## amorphous In-Zn oxide (In:Zn = 2:1), In atom (bonded to 6 O; 2.56 Å from the defect) at interstitial H (charge +1; as a hydroxyl; nearest metals Zn at 2.3 Å, In at 2.6 Å, In at 2.7 Å, In at 2.8 Å and In at 3.0 Å)
LAK on r²SCAN geometries results
remark: such values missed their lab check, which had only other elements; a learned potential made the glass; the sign means little, as η is near 1
¹¹⁵In quadrupole coupling C_Q (eQV_zz/h): -212 MHz

## In-Zn-O in the amorphous phase (In:Zn at. ratio 5:1), In atom (bonded to 6 O; 3.87 Å from the defect) at an O vacancy with one H 4.1 Å away (charge +1; as H on metal; the missing O was bonded to 4 In; the metals nearest to the vacant site are In at 2.2 Å, In at 2.3 Å, In at 2.5 Å, In at 2.7 Å and Zn at 2.9 Å)
r²SCAN results
remark: such values missed their lab check, which had only other elements; a learned potential made the glass; the sign means little, as η is near 1
¹¹⁵In quadrupole coupling C_Q (eQV_zz/h): -218 MHz
ηQ: 0.99

## In-Zn-O in the amorphous phase (In:Zn at. ratio 1:2), In atom (bonded to 5 O; to 6 O without the defect; 2.51 Å from the defect) at an O vacancy holding one H (charge +1; as H on metal; the missing O was bonded to 3 In and 2 Zn; nearest metals Zn at 1.9 Å, In at 2.1 Å, In at 2.5 Å, In at 2.7 Å and Zn at 2.7 Å)
r²SCAN results
remark: such values missed their lab check, which had only other elements; a learned potential made the glass
¹¹⁵In quadrupole coupling C_Q (eQV_zz/h): -213 MHz
ηQ: 0.86

## In2O3 in the amorphous phase, In atom (bonded to 6 O at 2.14 to 2.32 Å), sample 5, generated by quenching, no defect introduced
HSE06 on r²SCAN geometries results
remark: such values missed their lab check, which had only other elements; a learned potential made the glass
¹¹⁵In quadrupole coupling C_Q (eQV_zz/h): 78 MHz

## amorphous In-Ga-Zn oxide (In:Ga:Zn = 10:1:1), In atom (bonded to 5 O; 2.92 Å from the defect) at interstitial H (charge -1; as H on metal; nearest metals In at 1.8 Å, In at 2.6 Å, In at 2.9 Å, In at 3.0 Å and In at 3.1 Å)
r²SCAN results
remark: such values missed their lab check, which had only other elements; a learned potential made the glass; the structure isn't a minimum in HSE06; usually not the lowest form at this charge; the sign means little, as η is near 1
¹¹⁵In quadrupole coupling C_Q (eQV_zz/h): 235 MHz
ηQ: 0.91

## amorphous In-Ga-Zn oxide (In:Ga:Zn = 1:1:4), In atom (bonded to 6 O; 2.13 Å from the defect) at an O vacancy with one H 4.2 Å away (charge -1; as H on metal; the missing O was bonded to 4 Zn; the metals nearest to the vacant site are Zn at 1.5 Å, Zn at 1.7 Å, In at 2.1 Å, Zn at 2.7 Å and Zn at 3.3 Å)
HSE06 on r²SCAN geometries results
remark: such values missed their lab check, which had only other elements; a learned potential made the glass; it may ionize in a larger cell; metals trap two of the electrons, and in HSE06 such forms are almost never as stable as charge +1
¹¹⁵In quadrupole coupling C_Q (eQV_zz/h): 300 MHz

## amorphous In-Ga-Zn oxide (In:Ga:Zn = 1:2:1), In atom (bonded to 5 O; 3.01 Å from the defect) at interstitial H (charge -1; as H on metal; nearest metals Ga at 1.6 Å, Zn at 2.6 Å, Ga at 2.8 Å, Zn at 2.9 Å and In at 3.0 Å)
r²SCAN results
remark: such values missed their lab check, which had only other elements; a learned potential made the glass; usually not the lowest form at this charge; includes a lasting rearrangement of the glass
¹¹⁵In quadrupole coupling C_Q (eQV_zz/h): 446 MHz
ηQ: 0.71

## a-InGaZnO (In:Ga:Zn = 3:2:1), In atom (bonded to 6 O at 2.11 to 2.36 Å), sample 5, generated by quenching, no defect introduced
HSE06 on r²SCAN geometries results
remark: such values missed their lab check, which had only other elements; a learned potential made the glass
¹¹⁵In quadrupole coupling C_Q (eQV_zz/h): 137 MHz

## a-InGaZnO (In:Ga:Zn = 2:1:2), In atom (bonded to 5 O; 2.54 Å from the defect) at interstitial H (charge +1; as a hydroxyl; nearest metals Zn at 2.4 Å, Zn at 2.4 Å, In at 2.5 Å, In at 2.6 Å and Ga at 2.7 Å)
HSE06 on r²SCAN geometries results
remark: such values missed their lab check, which had only other elements; a learned potential made the glass
¹¹⁵In quadrupole coupling C_Q (eQV_zz/h): 226 MHz

## a-InGaZnO (In:Ga:Zn = 3:1:1), In atom (bonded to 6 O at 2.06 to 2.31 Å), sample 7, generated by quenching, no defect introduced
r²SCAN results
remark: such values missed their lab check, which had only other elements; a learned potential made the glass
¹¹⁵In quadrupole coupling C_Q (eQV_zz/h): -140 MHz
ηQ: 0.68

## a-InGaZnO (In:Ga:Zn = 2:1:3), In atom (neighbours O at 2.08, 2.25, 2.26, 2.27 and 2.29 Å; H at 1.97 Å; nearest metal Zn at 2.91 Å; 1.97 Å from the defect) at an O vacancy holding one H (charge -1; as H on metal; the missing O was bonded to 3 In and 1 Zn; nearest metals In at 2.0 Å, In at 2.1 Å, Zn at 2.4 Å, Zn at 3.2 Å and Zn at 3.2 Å)
r²SCAN results
remark: such values missed their lab check, which had only other elements; a learned potential made the glass; it may ionize in a larger cell; metals trap two of the electrons, and in HSE06 such forms are almost never as stable as charge +1; includes a lasting rearrangement of the glass
¹¹⁵In quadrupole coupling C_Q (eQV_zz/h): -149 MHz
ηQ: 0.28

## amorphous In-Ga-Zn oxide (In:Ga:Zn = 2:3:1), In atom (bonded to 6 O; 3.26 Å from the defect) at an O vacancy holding two H (charge 0; as two H on metals; the missing O was bonded to 1 In and 2 Ga; nearest metals Ga at 2.0 Å, In at 2.1 Å, Ga at 2.5 Å, In at 3.0 Å and Ga at 3.4 Å)
HSE06 on r²SCAN geometries results
remark: such values missed their lab check, which had only other elements; a learned potential made the glass; the sign means little, as η is near 1
¹¹⁵In quadrupole coupling C_Q (eQV_zz/h): 192 MHz

## In-Zn-O in the amorphous phase (In:Zn at. ratio 1:5), In atom (bonded to 5 O; 2.44 Å from the defect) at an O vacancy (charge +2; the missing O was bonded to 2 In and 2 Zn; nearest metals Zn at 2.0 Å, In at 2.4 Å, Zn at 2.6 Å, In at 2.9 Å and Zn at 3.3 Å)
r²SCAN results
remark: such values missed their lab check, which had only other elements; a learned potential made the glass; the sign means little, as η is near 1
¹¹⁵In quadrupole coupling C_Q (eQV_zz/h): -277 MHz
ηQ: 0.91

## amorphous In-Ga-Zn oxide (In:Ga:Zn = 4:1:1), In atom (bonded to 6 O; 3.79 Å from the defect) at an O vacancy (charge 0; the missing O was bonded to 3 In; nearest metals In at 1.5 Å, In at 2.3 Å, In at 2.8 Å, In at 3.8 Å and In at 3.9 Å)
HSE06 on r²SCAN geometries results
remark: such values missed their lab check, which had only other elements; a learned potential made the glass; includes a lasting rearrangement of the glass; the sign means little, as η is near 1
¹¹⁵In quadrupole coupling C_Q (eQV_zz/h): 202 MHz

## In-Ga-O in the amorphous phase (In:Ga at. ratio 1:1), In atom (bonded to 5 O at 2.06 to 2.24 Å), sample 5, generated by quenching, no defect introduced
r²SCAN results
remark: such values missed their lab check, which had only other elements; a learned potential made the glass
¹¹⁵In quadrupole coupling C_Q (eQV_zz/h): 226 MHz
ηQ: 0.44

## amorphous In-Ga oxide (In:Ga = 2:1), In atom (bonded to 6 O; 3.32 Å from the defect) at interstitial H (charge -1; as a hydroxyl; nearest metals In at 2.5 Å, Ga at 2.6 Å, In at 2.6 Å, In at 2.7 Å and In at 3.3 Å)
r²SCAN results
remark: such values missed their lab check, which had only other elements; a learned potential made the glass; metals trap two of the electrons, and in HSE06 such forms are almost never as stable as charge +1
¹¹⁵In quadrupole coupling C_Q (eQV_zz/h): 114 MHz
ηQ: 0.33

## amorphous In-Ga-Zn oxide (In:Ga:Zn = 5:1:6), In atom (bonded to 3 O; to 4 O without the defect; 1.88 Å from the defect) at an O vacancy holding one H (charge -1; as H on metal; the missing O was bonded to 2 In and 2 Zn; nearest metals Zn at 1.8 Å, In at 1.9 Å, In at 1.9 Å, Zn at 2.5 Å and Zn at 3.1 Å)
r²SCAN results
remark: such values missed their lab check, which had only other elements; a learned potential made the glass; the structure isn't a minimum in HSE06; metals trap two of the electrons, and in HSE06 such forms are almost never as stable as charge +1; the sign means little, as η is near 1
¹¹⁵In quadrupole coupling C_Q (eQV_zz/h): -60 MHz
ηQ: 0.91

## a-InGaZnO (In:Ga:Zn = 1:1:2), In atom (with a share of the trapped electrons; neighbours O at 2.12, 2.16, 2.30 and 2.32 Å; nearest metal Ga at 2.66 Å; 1.63 Å from the defect) at an O vacancy holding one H (charge -1; as H on metal; the missing O was bonded to 1 In, 1 Ga and 2 Zn; nearest metals In at 1.6 Å, Ga at 1.6 Å, Zn at 2.5 Å, Ga at 2.9 Å and Zn at 2.9 Å)
LAK on r²SCAN geometries results
remark: such values missed their lab check, which had only other elements; a learned potential made the glass; metals trap two of the electrons, and in HSE06 such forms are almost never as stable as charge +1; the sign means little, as η is near 1
¹¹⁵In quadrupole coupling C_Q (eQV_zz/h): 205 MHz
ηQ: 0.93

## a-InGaZnO4 (cooling rate 3 K/ps), In atom (bonded to 5 O; 3.98 Å from the defect) at an O vacancy with one H 2.1 Å away (charge -1; as H on metal; the missing O was bonded to 2 In, 1 Ga and 1 Zn; the metals nearest to the vacant site are In at 1.3 Å, In at 2.1 Å, Ga at 2.3 Å, Zn at 2.7 Å and Ga at 3.4 Å)
HSE06 on r²SCAN geometries results
remark: such values missed their lab check, which had only other elements; a learned potential made the glass; metals trap two of the electrons, and in HSE06 such forms are almost never as stable as charge +1
¹¹⁵In quadrupole coupling C_Q (eQV_zz/h): 382 MHz

## a-InGaZnO (In:Ga:Zn = 3:1:2), In atom (bonded to 6 O; 2.93 Å from the defect) at interstitial H (charge +1; as a hydroxyl; nearest metals Ga at 2.3 Å, In at 2.7 Å, In at 2.7 Å, In at 2.9 Å and In at 2.9 Å)
r²SCAN results
remark: such values missed their lab check, which had only other elements; a learned potential made the glass; includes a lasting rearrangement of the glass
¹¹⁵In quadrupole coupling C_Q (eQV_zz/h): -202 MHz
ηQ: 0.89

## In-Ga-O in the amorphous phase (In:Ga at. ratio 1:2), In atom (bonded to 5 O at 2.09 to 2.29 Å), sample 4, generated by quenching, no defect introduced
r²SCAN results
remark: such values missed their lab check, which had only other elements; a learned potential made the glass
¹¹⁵In quadrupole coupling C_Q (eQV_zz/h): -252 MHz
ηQ: 0.41

## a-InGaZnO (In:Ga:Zn = 1:4:1), In atom (bonded to 6 O at 2.04 to 2.35 Å), sample 6, generated by quenching, no defect introduced
r²SCAN results
remark: such values missed their lab check, which had only other elements; a learned potential made the glass; the sign means little, as η is near 1
¹¹⁵In quadrupole coupling C_Q (eQV_zz/h): -167 MHz
ηQ: 0.97

## In-Ga-O in the amorphous phase (In:Ga at. ratio 3:1), In atom (bonded to 6 O; 3.59 Å from the defect) at an O vacancy holding one H (charge -1; as H on metal; the missing O was bonded to 3 In and 1 Ga; nearest metals In at 2.1 Å, In at 2.2 Å, Ga at 2.5 Å, In at 2.7 Å and In at 3.6 Å)
LAK on r²SCAN geometries results
remark: such values missed their lab check, which had only other elements; a learned potential made the glass; it may ionize in a larger cell; metals trap two of the electrons, and in HSE06 such forms are almost never as stable as charge +1
¹¹⁵In quadrupole coupling C_Q (eQV_zz/h): 184 MHz

## In-Ga-O in the amorphous phase (In:Ga at. ratio 1:5), In atom (bonded to 6 O at 2.07 to 2.36 Å), sample 3, generated by quenching, no defect introduced
r²SCAN results
remark: such values missed their lab check, which had only other elements; a learned potential made the glass; the sign means little, as η is near 1
¹¹⁵In quadrupole coupling C_Q (eQV_zz/h): -176 MHz
ηQ: 0.93